Simulation summary

crystal, space group, case, theory, remark, result, experiment
La₈PtAs₃Te₄, No. 166, "neutral vacancy on the Te sublattice (V_Te) (site 2 of 2), 32-site supercell", r2SCAN, -, DOS within ~0.4 eV of EF 0.694 states/eV per atom, -
Sc₁₀Sb₃As₃, No. 189, "neutral Sb interstitial (Sbᵢ), 32-atom supercell, referenced to the pure elements", HSE06, doubtful: it includes the strain energy of another functional's geometry, ΔEf -1.65 eV, -
Ti₆Ni₂N, No. 12, -, r2SCAN, -, formation enthalpy -0.67 eV atom⁻¹, -
Ir₂RhAl₃, No. 123, "neutral vacancy on the Rh sublattice (V_Rh), 24-atom supercell, referenced to the pure elements", vdW-DF, doubtful: it includes the strain energy of another functional's geometry, ΔEf 1.55 eV, -
RuPtRh₄Co₂Al₈, No. 10, -, PBEsol, -, formation enthalpy -0.91 eV atom⁻¹, -
gamma′-GaSe, -, "freestanding sheet, 1 monolayer", HSE06+D3, -, electron affinity χ 3.51 eV, GaSe (phase not stated): electron affinity 3.35 eV
SrMg₃Cu₈, No. 156, "Mn dopant on a Mg site (Mn_Mg) (next to 12 Cu and 4 Mg), on 1 of 9 sublattice sites", PBEsol, -, energy of substitution 1.18 eV, -
BaBi₂F₁₂, No. 2, "freestanding sheet, 2 monolayers", r2SCAN+D3(BJ), doubtful, reciprocal of the direction-averaged inverse hole effective mass 7.043 m₀, -
Na₃InP₂O₈, No. 12, "Sn dopant on a P site (Sn_P), on 1 of 8 sublattice sites", r2SCAN0, doubtful, computed largest energy gap near the Fermi level 3.869 eV, -
Y5Si3, P63/mcm, -, PBEsol, -, DOS within ~0.4 eV of EF 0.677 states/eV per atom, -
HfSn₂S₆, No. 164, "As dopant on a S site (As_S) (site 1 of 3), on 1 of 24 sublattice sites", DD-r2SCANH, -, computed largest energy gap near the Fermi level 0.712 eV; computed E_gap (HOMO-LUMO) 0.000 eV; total spin magnetic moment of the cell 1 μB; largest local spin magnetic moment μ_spin 0.296 μB, -
Bi₃Sb₂S, No. 12, -, PBEsol, -, V/N 29.0 A^3/atom, -